Simulation summary

HSE predicts that PbS2 [P63mc] has a mean electron effective mass of 0.31 electron masses. GGA-PBEsol gives Mg2Hg2ZnTe5 [I-4m2, tetragonal] a mean electron effective mass of 0.06 electron masses. HSE predicts that SrSnZr2O6 [R3, rhombohedral] has a mean electron effective mass of 2.00 electron masses. vdW-DF3-opt1 predicts that nitrogen (N) [Cmcm, orthorhombic] (remark: doubtful) has a mean electron effective mass of 2.47 electron masses. rev-vdW-DF2 predicts that Mo3WO12 [Cm] (+3% biaxial strain in the (001) plane, other dimensions held) (remark: doubtful) has a mean electron effective mass of 1.22 electron masses. mTASK gives Sn2SiSSe5 [P3m1, trigonal] a mean electron effective mass of 0.58 electron masses. rev-vdW-DF2 gives Pb3Sb2O8 [C2/m] a mean electron effective mass of 0.38 electron masses. GGA-PBEsol gives Ag2GeS3 [Cc, monoclinic] (remark: doubtful: the gap is so narrow that the bands may be inverted) a mean electron effective mass of 0.08 electron masses. r²SCAN gives ZnSc2SnN4 [Pm, monoclinic] (with the lattice vectors of ZnGa2SnN4) a mean electron effective mass of 0.26 electron masses. mTASK predicts that C4H10Se [P21, monoclinic] (pressurized to 1 GPa) has a mean electron effective mass of 1.61 electron masses. TASK predicts that Mg2PbHg4S7 [R3m, rhombohedral] has a mean electron effective mass of 0.20 electron masses. LDA predicts that C4H10N2O4 [P21/c] (remark: doubtful) has a mean electron effective mass of 4.11 electron masses. HSE gives Na4SeO5 [I4] (on the lattice of Na4TeO5) a mean electron effective mass of 0.50 electron masses. HSE gives KClF6 [R-3m, rhombohedral] (remark: doubtful) a mean electron effective mass of 1.75 electron masses. r²SCAN gives Rb2Na2Pb4SbAs3 [Cm, monoclinic] (biaxial ε∥ = +1%, (001) plane) (remark: doubtful) a mean electron effective mass of 0.27 electron masses. r²SCAN predicts that Ga4Al4P5As3 [P3m1] (remark: doubtful) has a mean electron effective mass of 0.34 electron masses. r²SCAN gives gallium(III) sulfide (Ga2S3) [I41md, tetragonal] ([001] axis strained uniaxially by +1%) a mean electron effective mass of 0.31 electron masses. r²SCAN predicts that InGa6Sb7 [R3, rhombohedral] has a mean electron effective mass of 0.02 electron masses. rev-vdW-DF2 gives gallium(II) sulfide (GaS) [R-3m, rhombohedral] (biaxial ε∥ = -1%, (10-10) plane) a mean electron effective mass of 0.18 electron masses. HSE06+D3 predicts that C10H14O4Pt [P-1, triclinic] (pressurized to 1.5 GPa) has a mean electron effective mass of 2.35 electron masses. HSE06+D3 gives hcp Ar [P63/mmc] (at 4 GPa) a mean electron effective mass of 0.48 electron masses. In experiments on Ar (solid, Fm-3m) at ambient pressure, the electron mass is 0.45 m_e (from Wannier series of methyl iodide impurity, impurity absorption spectra). r²SCAN predicts that β-CuCNS [R3m, rhombohedral] ([11-20] axis strained uniaxially by +0.8%) (remark: doubtful) has a mean electron effective mass of 1.61 electron masses. r²SCAN+D4 predicts that C14H8S6 [P21/c, monoclinic] (pressurized to 2 GPa) has a mean electron effective mass of 1.86 electron masses. r²SCAN+D3(BJ) gives Ge2H8N2 [P21/c, monoclinic] a mean electron effective mass of 0.65 electron masses.